First-principles data

CoPt3Cu3 [Imm2], +0.75% biaxial strain in the (001) plane
functional: EAM (force field)
elastic strain energy: 1.184 meV atom⁻¹
direction-averaged in-plane stress σip (positive for tension): 1.959 GPa